First-principles data

According to r²SCAN on r²SCAN+rVV10 geometries, intact adsorbed NMe3 on 0.25 ML O(hcp)/Ru(0001)-(2×2) (θ = 0.99 nm⁻²) has a work function with the adsorbate of 4.17 eV.